{"compound": "[CaBr(H2O)6]+ in aqueous media", "system": "capped-octahedral structure, singlet spin state", "method": "B3LYP-D4/C-PCM with 12 explicit outer waters", "remark": "a species may have a lower form", "average calcium–bromine bond length [Å]": 3.283, "average Ca–O distance to the coordinated water molecules [Å]": 2.434, "number of hydrogen bonds donated to outer-sphere water molecules": 9, "n_HB accepted from outer-shell waters": 7}